Computed values

According to HSE06, ordered Mg$_{0.5}$Zn$_{0.5}$Te (Pm) has a lattice constant a of 7.297 Å, a lattice constant b of 8.900 Å, a lattice constant c of 7.715 Å, a density of 4.572 g/cm³, a mean distance to the nearest neighbour of 2.693 Å and a β of the conventional cell of 90.00 °.

According to LDA, the (111) facet of La$_6$NiSn$_2$ intermetallic (Fm$\bar{3}$m) (thickness t = 17.6 Å) (remark: doubtful: it includes the strain energy of another functional's geometry) has a surface energy of 0.77 J/m2.

According to HSE06, the (100) facet of Ag$_2$HgGeTe$_4$ (I$\bar{4}$2m) (thickness t = 6.3 Å) has a calculated band gap of 1.61 eV.

According to r2SCAN, the (0001) surface of Au7In6Sb2 (P-3m1) (18.7 Å film) has a mean distance to the nearest neighbour of 2.808 Å, a distance between the film's outermost nuclei of 16.97 Å and a shortest distance between two atoms of 2.761 Å.